First-principles data

α-cristobalite SiO2(101) with 4.9 single silanols per nm², Si atom (in a molecule with no bond to the surface; bonded to 2 H and 2 N) of intact adsorbed SiH2(NEt2)2, coverage 0.61 per nm²
functional: r²SCAN ΔSCF on r²SCAN+rVV10 geometries
remark: not checked against measurements
core-level Si 2p3/2 binding-energy shift (relative to Si bonded to 2 H and 2 N in gaseous SiH2(NEt2)2): 0.47 eV
initial-state part of the Si 2p3/2 shift (relative to Si bonded to 2 H and 2 N in gaseous SiH2(NEt2)2): 1.17 eV
final-state (screening) part of the Si 2p3/2 shift (relative to Si bonded to 2 H and 2 N in gaseous SiH2(NEt2)2): -0.70 eV

Si(100)-(2×1), with one H on each dimer atom, Si atom (in C4H12NSi; bonded to 2 H and N, and to Si of the surface) of the adsorbed product of the step Si-H* + SiH2(NEt2)2 → Si-SiH2(NEt2)* + HNEt2, coverage 0.85 per nm²
functional: r²SCAN ΔSCF on r²SCAN+rVV10 geometries
remark: not checked against measurements; the product may have lower forms
core-level Si 2p3/2 binding-energy shift (relative to Si bonded to 2 H and 2 N in gaseous SiH2(NEt2)2): -1.20 eV
initial-state part of the Si 2p3/2 shift (relative to Si bonded to 2 H and 2 N in gaseous SiH2(NEt2)2): 0.69 eV
final-state (screening) part of the Si 2p3/2 shift (relative to Si bonded to 2 H and 2 N in gaseous SiH2(NEt2)2): -1.89 eV

bare α-Al2O3(0001), Si atom (in SiH; bonded to H, and to 3 O of the surface) of reacted SiH2I2 (split into SiH (on O), H (on Al) and 2 × I (on Al)), coverage 0.73 per nm²
functional: r²SCAN ΔSCF on r²SCAN+rVV10 geometries
remark: not checked against measurements; other products may be lower
EB(Si 2p3/2) − EB(Si 2p3/2, Si bonded to 2 H and 2 I in SiH₂I₂ gas): -1.37 eV
initial-state contribution to the Si 2p3/2 core-level shift relative to Si bonded to 2 H and 2 I in gas-phase SiH₂I₂: -1.19 eV
Si 2p3/2 binding energy shift due to final-state effects (reference: Si attached to 2 H and 2 I in an isolated SiH₂I₂ molecule): -0.18 eV

surface-hydroxylated m-HfO₂(-111) (2.3 OH_t and 2.3 OH_br per nm²), Si atom (bonded to 3 H and N, and to 2 O of the surface) of intact adsorbed trisilylamine, adsorption density 0.76 nm⁻²
functional: r²SCAN ΔSCF on r²SCAN+rVV10 geometries
remark: not checked against measurements
Si 2p3/2 binding energy shift relative to Si bonded to 3 H and N in gas-phase SiH₃(NSi₂H₆): -1.25 eV
initial-state part of the Si 2p3/2 shift (relative to Si bonded to 3 H and N in gaseous SiH3(NSi2H6)): 0.40 eV
final-state (screening) part of the Si 2p3/2 shift (relative to Si bonded to 3 H and N in gaseous SiH3(NSi2H6)): -1.65 eV

clean Ru(0001) surface, Si atom (in SiH; bonded to H, and to 3 Ru of the surface) of the adsorbed product of the step SiH3(NiPr2) → SiH3* + NiPr2*, adsorption density 0.99 nm⁻²
functional: PBEsol ΔSCF on r²SCAN+rVV10 geometries
remark: not checked against measurements; the product may have lower forms
Si 2p3/2 CLS (reference: Si bonded to 3 H and N in SiH₃(NiPr₂) gas, WF of the adsorbate-free surface added): -1.33 eV

bare TiN(100), Si atom (bonded to H and 3 N, and to N of the surface) of intact adsorbed SiH(NMe2)3, coverage 0.86 per nm²
functional: PBEsol ΔSCF on r²SCAN+rVV10 geometries
remark: not checked against measurements; the hole is probably overscreened in this small cell
core-level Si 2p3/2 binding-energy shift (relative to Si bonded to H and 3 N in gaseous SiH(NMe2)3, after adding the adsorbate-free surface's work function): -1.11 eV

amorphous InGaZnO₄ bearing 6.9 OH groups per square nanometer, Si atom (in Cl4HOSi2; bonded to 3 Cl and Si) of the adsorbed product of the step O-Si(SiCl3)Cl2* + H2O → O-Si(SiCl3)Cl(OH)* + HCl (earlier: Si2Cl6 binds at O-H and loses Cl as HCl; SiCl3 = trichlorosilyl), adsorption density 0.86 nm⁻²
functional: HSE06 ΔSCF on r²SCAN+rVV10 geometries
remark: not checked against measurements; one small patch, and a learned potential made the glass; the surface is metastable, as it has a lower form; the product may have lower forms
chemical shift ΔEb of the silicon 2p3/2 binding energy relative to silicon bonded to 3 chlorine atoms and to silicon in Si₂Cl₆ vapour: -1.36 eV

clean Mo(110) surface, Si atom (in SiH; bonded to H, and to 4 Mo of the surface) of reacted SiH4 (split into SiH (on Mo) and 3 × H (on Mo)), adsorption density 0.89 nm⁻²
functional: r²SCAN ΔSCF on r²SCAN+rVV10 geometries
remark: not checked against measurements; other products may be lower
Si 2p3/2 BE shift from Si with 4 bonded H neighbors in SiH₄ vapor (WF of the adsorbate-free surface added): -3.56 eV
initial-state Si 2p3/2 binding energy shift (vs. Si bound to 4 H in gaseous SiH₄, work function of the adsorbate-free surface added): 0.62 eV
final-state (FS) term of the Si 2p3/2 CLS (ref. Si bound to 4 H in SiH₄ gas, adsorbate-free surface WF added): -4.18 eV

β-Si₃N₄(0001) termination carrying 6.0 NH₂ + 6.0 NH per nm², Si atom (bonded to 3 Cl and Si, and to N of the surface) of intact adsorbed Si2Cl6, adsorption density 0.67 nm⁻²
functional: HSE06 ΔSCF on r²SCAN+rVV10 geometries
remark: not checked against measurements
chemical shift ΔEb of the silicon 2p3/2 binding energy relative to silicon bonded to 3 chlorine atoms and to silicon in Si₂Cl₆ vapour: -2.59 eV

clean RuAl(110), Si atom (bonded to 4 Br) of intact adsorbed SiBr4, adsorption density 1.00 nm⁻²
functional: r²SCAN ΔSCF on r²SCAN+rVV10 geometries
remark: not checked against measurements; at best metastable, as a reacted form is lower
Si 2p3/2 BE shift from Si with 4 bonded Br neighbors in SiBr₄ vapor (WF of the adsorbate-free surface added): -2.51 eV
initial-state Si 2p3/2 binding energy shift (vs. Si bound to 4 Br in gaseous SiBr₄, work function of the adsorbate-free surface added): 0.61 eV
final-state (FS) term of the Si 2p3/2 CLS (ref. Si bound to 4 Br in SiBr₄ gas, adsorbate-free surface WF added): -3.12 eV

clean Cu(111) surface, Si atom (bonded to 3 O and C) of intact adsorbed Si(nPr)(OMe)3, adsorption density 0.67 nm⁻²
functional: PBEsol ΔSCF on r²SCAN+rVV10 geometries
remark: not checked against measurements
core-level Si 2p3/2 binding-energy shift (relative to Si bonded to 3 O and C in gaseous Si(nPr)(OMe)3, after adding the adsorbate-free surface's work function): 0.04 eV